Calculated properties

Crystal, Symmetry, System, Theory, Remark, Result
alpha-Al2O3, R-3c, "Tc on Al's site, net spin 3 μB at charge +1 and 2 μB at charge 0", DFT-r2SCAN, such values missed their lab check, "reorganization energy in charge state +1, from the optimized geometry of charge state 0 1.02 eV; S (q = +1, from the q = 0 geometry) 11; effective phonon energy ħΩ in charge state +1, along the +1/0 configuration coordinate 81 meV; reorganization energy in charge state 0, from the optimized geometry of charge state +1 1.02 eV; S (q = 0, from the q = +1 geometry) 11; effective phonon energy ħΩ in charge state 0, along the +1/0 configuration coordinate 80 meV"
the gas-phase ligand exchange HfF4 + SiCl(CH3)3 → HfClF3 + SiF(CH3)3, -, -, CCSD(T)//ωB97X-D3(BJ), not checked against measurements, ΔH_r(T = 298 K) -20.5 kJ mol⁻¹
beta-Si3N4, -, "complex of O replacing N and Hf replacing Si, charge 0, spin 1/2, on the N site with 3 Si at a mean 1.73 Å, about Cs symmetry, nucleus: Si with 1 O at 1.70 Å and 3 N at 1.70 to 1.71 Å, 3.29 Å from the atom with the most spin", DFT-HSE06, this charge is never the stable one, spin density integrated over the atom's Voronoi cell 0.004 electrons; net s-electron spin within the atom's projector augmented-wave sphere 0.001 electrons; atomic p spin population ρ_p (PAW sphere) 0.002 electrons
gas-phase ligand exchange Ir(cod)Cp + AlCl3 → Ir(cod)Cl + AlCpCl2, -, "cod: 1,5-cyclooctadiene", r2SCAN-D4 on a saddle from the learned potential OrbMol-v2, not checked against measurements; DFT didn't confirm this saddle, "zero-point-exclusive TS energy relative to the reactants at infinite separation (S = 0 path, elementary step 1 of 2) -6.9 kJ mol⁻¹"
TiSi2, Fddd, "Sc migration by the vacancy mechanism, on Ti's site, paired with a vacancy of Ti, axes a < b < c", optB86b-vdW on r2SCAN geometries, the same calculation in r2SCAN missed its lab check; an upper bound, Q at fixed vacancy concentration 3.68 eV
amorphous GaZnO_x (Ga/Zn = 2/1), -, "O atom (bonded to 2 Ga and 1 Zn; 2.33 Å from the defect) at an O vacancy (charge +2; the missing O was bonded to 3 Ga; nearest metals Ga at 1.7 Å, Ga at 1.9 Å, Ga at 2.5 Å, Ga at 3.3 Å and Zn at 3.3 Å)", HSE06 on r2SCAN geometries, such values missed their lab check; a learned potential made the glass; includes a lasting rearrangement of the glass, ¹⁷O C_Q -4.40 MHz
"O/Ru(0001) at θ = 1/4 ML, hcp hollow sites, (2×2)", -, "band of the antisymmetric C-H stretch of CH3 bonded to N (the higher in wavenumber of 2 such; 9 modes per cell) at the reacting site after the step Ti(NMe2)4 → Ti(NMe2)3* + NMe2*, 1.0 nm² cell", DFT-PBEsol, the product may have lower forms, mean bond length ⟨r⟩ of the stretching bonds 1.106 Å
the aqueous cleavage of the Si-Si bond of Si(SiH3)(OH)2-SiH3 (a cluster model of silicon) by HF, -, "4 further explicit waters, etchant at 1 mol/L, associative path", PBE0-D3(BJ)/SMD//B3LYP-D4, this method missed its lab check, Gibbs free energy of activation ΔG‡ at 25 °C for the greatest climb from the reactants or any previously reached minimum 72.6 kJ mol⁻¹; base-10 logarithm of the per-bond Eyring rate in s⁻¹ at 25 °C and an etchant concentration of 1 mol L⁻¹ 0.1
NH2NH adsorbed on Ir(111) precovered with hexafluoroacetylacetonate at 1.9 per nm², -, "1.61 nm² cell, hfac: hexafluoroacetylacetonate", RPBE//rev-vdW-DF2, the same calculation in rev-vdW-DF2 missed its lab check on clean surfaces; the clean surface's cell may differ in width, coverage-induced change in adsorption energy from the clean surface (positive if weaker) -0.03 eV
an O vacancy with added H and OH near the interface of SiO2 on the polar faces of 4H-SiC, -, "0.9 Å into the amorphous SiO2 from interface 1, the Si face, (0001), of 4H-SiC against SiO2", DFT-r2SCAN, one site in one model; this method missed its lab check, "r(Si-H) at charge +1 1.478 Å; harmonic Si–H stretching wavenumber in charge state +1 2257 cm-1; anharmonic Si-H stretch wavenumber, charge state +1 2196 cm-1; harmonic Si–²H stretching frequency, charge state +1 1624 cm-1; anharmonic Si-D stretching frequency, charge state +1 1592 cm-1"
HfZrO4, "Pc, No. 7", "complex of Ti replacing Hf and F replacing O, polar orthorhombic phase, Hf and Zr in alternate (001) planes, charge 0, spin 1/2, on the O site with 2 Hf and 1 Zr at a mean 2.11 Å, about C1 symmetry, nucleus: O with 1 Ti at 2.08 Å, 2 Zr at 2.12 to 2.24 Å and 1 Hf at 2.22 Å, 2.08 Å from the atom with the most spin", DFT-HSE06, -, principal component of A(¹⁷O) with the smallest absolute value -0.09 MHz; intermediate-magnitude principal value of the ¹⁷O hyperfine tensor 3.63 MHz; largest-magnitude principal value of the ¹⁷O hyperfine tensor 4.29 MHz; A_iso^core(¹⁷O) -0.64 MHz
wurtzite-type Al0.67Sc0.33N doped with silicon on 4.17% of the cation sites and carbon on 4.17% of the anion sites, -, "stress-free, one quasi-random Al30Sc16Si2C2N46 cell, uniform polarization reversal through the layered hexagonal structure", HSE06 on r2SCAN+rVV10 geometries, not checked against measurements, polarization switching barrier 111.2 meV per formula unit
gas-phase ligand exchange Ti(N(CH3)2)4 + Al(CH3)2Cl → Ti(N(CH3)2)3Cl + Al(N(CH3)2)(CH3)2, -, -, r2SCAN-D4//ωB97X-D3(BJ), not checked against measurements, ΔH_r(T = 298 K) -36.2 kJ mol⁻¹
monoclinic ZrO2, "P21/c, No. 14", "complex of Ta replacing Zr and Ca replacing Zr, charge -2, spin 1/2, about C1 symmetry, nucleus: O with 1 Zr at 1.98 Å, 1 Ta at 2.00 Å and 1 Ca at 2.35 Å, 2.0 Å from the atom with the most spin", DD-PBE0 on HSE06 geometries, -, ¹⁷O isotropic hyperfine coupling constant 6.00 MHz; ¹⁷O anisotropic hfi parameter (A∥ − a)/2 -2.12 MHz; spin density integrated over the atom's Voronoi cell 0.033 electrons
gas-phase ion-pair formation e⁻ + Ge(NH2)(dmamp) → Ge(NH2)⁻ + dmamp⁺ (rearranged) + e⁻, -, dmamp: 1-dimethylamino-2-methyl-2-propoxo, PBE0-D3(BJ)//ωB97X-D3(BJ), not checked against measurements, thermochemical threshold at 0 K 8.49 eV
anatase TiO2(001) hydroxylated to 4.7 terminal OH groups/nm², -, "Mg atom (in C5H5Mg; bonded to 5 C, and to 3 O of the surface) of the adsorbed product of the step O-H* + MgCp2 → O-Mg(C5H5)* + CpH, coverage 0.78 per nm²", r2SCAN ΔSCF on r2SCAN+rVV10 geometries, not checked against measurements; the real surface's full reconstruction is left out; the product may have lower forms, chemical shift of the Mg 2p3/2 binding energy relative to Mg bonded to 10 C in gaseous MgCp2 -1.13 eV; initial-state part of the Mg 2p3/2 shift (relative to Mg bonded to 10 C in gaseous MgCp2) -0.20 eV; final-state (screening) part of the Mg 2p3/2 shift (relative to Mg bonded to 10 C in gaseous MgCp2) -0.93 eV
"Li/Ta co-doped zinc-blende AlN (4.17% Li and 4.17% Ta, as fractions of cation sites)", -, "stress-free, one quasi-random Al44Li2Ta2N48 cell", HSE06 on r2SCAN+rVV10 geometries, not checked against measurements, "VBM relative to wurtzite, aligned at the anions 1.23 eV; CBM relative to wurtzite CBM (aligned at the anions) -0.61 eV"
"initially adsorbate-free Si(111)-(2×2) with adatoms and rest atoms, bearing 2.0 adsorbed HF per nm²", -, "removal of one surface atom as SiF(g), 1.53 nm² cell", rev-vdW-DF2//r2SCAN+rVV10, "not checked against measurements; a rebuilt layer, which a real surface needn't reach; an upper bound", "E_removal (easiest site found, any ligands from the surface) 4.63 eV"
"hydroxylated bixbyite In2O3(111), with 3.4 bridging OH per nm²", -, "reaction O-Sn(tBu)(NMe2)2* + H2O → O-Sn(tBu)(NMe2)(OH)* + HNMe2 (co-reactant's ligand exchange; following O-H* + Sn(tBu)(NMe2)3 → O-Sn(tBu)(NMe2)2* + HNMe2; the grafted Sn is bonded to one O of the surface), 1.78 nm² cell", transition-state theory on ωB97M-V//r2SCAN+rVV10, r2SCAN+rVV10 missed its lab check on barriers; a higher saddle may lie on the way, log10 of the reaction rate per free site in s⁻¹ from the gas at 1 Torr and 100 °C -4.3; log10 of the reaction rate per free site in s⁻¹ from the gas at 1 Torr and 200 °C -3.0; log10 of the reaction rate per free site in s⁻¹ from the gas at 1 Torr and 300 °C -2.0; log10 of the reaction rate per free site in s⁻¹ from the gas at 1 Torr and 400 °C -1.4; log10(k/s⁻¹) from the adsorbed state at 100 °C -3.3; log10(k/s⁻¹) from the adsorbed state at 200 °C 0.0
α-quartz SiO2, "P3221, No. 154", "complex of K in an interstitial position and Sn replacing Si, charge +1", DFT-r2SCAN, such values missed their lab check, "initial-state Si 2p BE shift vs. pristine bulk (one atom at 4.2 Å from the defect center, lower-valued of 2 distinct environments there) 0.72 eV; initial-state chemical shift of the silicon 2p binding energy, referenced to the perfect lattice, for the atom with the higher value of 2 distinct kinds lying 4.2 Å from the centre of the defect 1.02 eV"
reaction Al(CH3)3* → Al(CH3)2* + CH3* on Al-terminated γ-TiAl(110) precovered with 8.8 CH3 per nm², -, 1.37 nm² cell, rev-vdW-DF2, "the layer has a lower arrangement that the search missed; the saddle has no imaginary mode on a rigid slab; the surface itself rearranges; the layer rearranges into a higher form than its reference, and a lower one may exist; the search may have missed a lower arrangement of the layer; may include a further rebuilding of the surface; the layer is metastable", aluminum-carbon distance in the activated complex (bond being broken) 2.90 Å; ZPE correction to the forward barrier 0.07 eV
Mo, "Im-3m, No. 229", "vacancy-mediated migration of Be, on Mo's site, paired with a vacancy of Mo", PBEsol on r2SCAN geometries, not checked against measurements, "migration energy for three-dimensional diffusion 1.14 eV; energy of the highest solute–vacancy exchange transition state above the lowest-energy solute–vacancy pair 0.44 eV; E_b(solute–vacancy), with E_b > 0 for attraction -0.09 eV"
aqueous oxidation of the Si-Si bond of SiH(OSiH3)2-SiH3 (a cluster model of silicon's native oxide) by peracetic acid with HF, -, "3 further explicit waters, etchant at 1 mol/L, its parts already together, multistep oxidation", ωB97M-V/C-PCM//B3LYP-D4, this method missed its lab check, "ΔG of the reactant complex vs. separated reactants (25 °C) 37.7 kJ mol⁻¹; ΔG_TS1 vs. isolated reactants (Si–O bond making plus 3 H transfers, T = 25 °C) 83.2 kJ mol⁻¹; Gibbs free energy of the intermediate (adduct) relative to the separated reactants at 25 °C 73.7 kJ mol⁻¹; G(TS2) − G(separated reactants) for Si–O bond making, Si–Si and O–O bond breaking and H transfer at 25 °C 101.7 kJ mol⁻¹; product-complex free energy at 25 °C, referenced to the free reactants -528.4 kJ mol⁻¹"
bare GaAs(001)-c(4×4) (β structure), -, "reaction CCl4(g) → CCl3* + Cl* (dissociative adsorption) at the two atoms of one dimer (bare As and bare As), the dimer is the middle one of its block, 1.28 nm² cell", r2SCAN+rVV10, not checked against measurements, "adsorption energy before reaction, E(adsorbed) − E(separated) -0.42 eV; reaction energy with the separated reactants as the zero of energy, to the product -0.15 eV"
Ni2Si, "Pnma, No. 62", "vacancy-mediated migration of Mn, on Ni's site, paired with a vacancy of Ni, axes b < a < c", RPBE on r2SCAN geometries, not checked against measurements; activation energies built on it missed their lab check, "diffusion barrier along [010] 1.30 eV; in-plane (100) migration barrier, upper bound 1.38 eV; upper limit on the migration energy for diffusion in all three dimensions 1.46 eV; energy of the highest solute–vacancy exchange transition state above the lowest-energy solute–vacancy pair 1.43 eV"
the reaction AlHCl* → AlH* + Cl* on Al-terminated NiAl(100), -, -, RPBE//rev-vdW-DF2, an earlier saddle may be higher, forward activation barrier from the adsorbed reactant 0.51 eV
H diffusion into the Si-terminated hexagonal MoSi2(10-11) surface, -, "the most weakly bound atom of an adsorbed layer of 9.8 H atoms/nm² (7 per cell), with the others left on the surface, from its most stable site up to 2.15 Å deep to that 2.15 to 4.3 Å deep", rev-vdW-DF2, not checked against measurements, overall activation energy (no ZPE) 0.57 eV; zero-point energy (ZPE) contribution to the activation barrier -0.01 eV; pre-exponential factor k_0 of the rate coefficient at 300 °C 9.1e+12 s⁻¹
OsAl, "Pm-3m, No. 221", "V_Al migration, self-diffusion", DFT-r2SCAN, not checked against measurements; activation energies built on it missed their lab check, migration energy for three-dimensional diffusion 3.96 eV
o-HfO2, "Pca21, No. 29", "complex of Ta replacing Hf and Sc replacing Hf, charge +1, spin 1/2, about C1 symmetry", DD-PBE0 on HSE06 geometries, the electron may be partly the host's own, total spin population on the Hf atoms -0.03 electrons; total spin population on the O atoms 1.04 electrons; total spin population on the Sc atoms -0.01 electrons; total spin population on the Ta atoms 0.00 electrons
clean W(110), -, "N atom (in C4H12N2Ti; bonded to 2 C and Ti, and to W of the surface) of the adsorbed product of the step Ti(NMe2)3* → Ti(NMe2)2* + NMe2* (earlier: Ti(NMe2)4 dissociates at its bond to NMe2), coverage 0.88 per nm²", RPBE ΔSCF on r2SCAN+rVV10 geometries, "its lab check passed, but had no case like this; the product may have lower forms", "E_B(N 1s) (E_F = 0, calibrated to one experimental line) 398.51 eV"
wurtzite AlN, -, "P replacing Al, net spin 1 μB at charge -3 and 0 μB at charge -4", DD-r2SCAN, one charge is never the lowest (negative U); an unsure charge correction, mass-weighted displacement ΔQ between charge states -3 and -4 1.49 amu^½ Å; ΔR_max between charge states -3 and -4 0.21 Å
interfacial P in coherently matched Ir(111)/Ru(0001), -, "one solute atom per 0.77 nm², matched at 1:1 surface cells, rotated by 0°, Ru strained by 0.5% and 0.5%", DFT-r2SCAN, "not checked against measurements; an idealized interface, with no sites tried inside the Ru; the conductor would break within itself first", "free-surface segregation energy of a substitutional solute in iridium, segregated to the Ir fracture surface (negative if bound) -3.57 eV"